silicon, Sn_Si-H_i pair, charge +1, Cs symmetry, atom: the defect's H, with 1 Si and 1 Sn as neighbours by r²SCAN -> single-atom (Einstein) wavenumber (stiffest axis, with all other atoms held) 2141 cm-1, single-atom (Einstein) wavenumber (middle axis, with all other atoms held) 603 cm-1, single-atom (Einstein) wavenumber (softest axis, with all other atoms held) 267 cm-1
4H-SiC in P63mc, Mg on Si's site next to interstitial O, 4H polytype, charge -2, C1 symmetry, atom: the defect's O, with 1 C, 1 Si and 1 Mg as neighbours by r²SCAN -> single-atom (Einstein) wavenumber (stiffest axis, with all other atoms held) 998 cm-1, single-atom (Einstein) wavenumber (middle axis, with all other atoms held) 607 cm-1, single-atom (Einstein) wavenumber (softest axis, with all other atoms held) 219 cm-1
alpha-quartz silica in P3_221, trigonal, Ge_Si-O_i pair, charge -2, C1 symmetry, atom: the defect's O, with 1 Si and 1 Ge as neighbours by PBEsol at r²SCAN's lattice -> single-atom (Einstein) wavenumber (stiffest axis, with all other atoms held) 713 cm-1
beta-silicon nitride in P6_3/m, hexagonal, Hf_Si-Si_N pair, charge +3, Cs symmetry, atom: the defect's Si, with 4 N and 1 Si as neighbours by r²SCAN (remark: further local modes may be missing) -> single-atom (Einstein) wavenumber (stiffest axis, with all other atoms held) 711 cm-1, single-atom (Einstein) wavenumber (middle axis, with all other atoms held) 552 cm-1, single-atom (Einstein) wavenumber (softest axis, with all other atoms held) 471 cm-1
monoclinic HfO2 in P21/c, interstitial O next to interstitial O, charge +2, C1 symmetry, atom: the defect's O with the longer distance to its nearest O, with 1 O and 3 Hf as neighbours by r²SCAN -> single-atom (Einstein) wavenumber (stiffest axis, with all other atoms held) 659 cm-1, single-atom (Einstein) wavenumber (middle axis, with all other atoms held) 423 cm-1, single-atom (Einstein) wavenumber (softest axis, with all other atoms held) 255 cm-1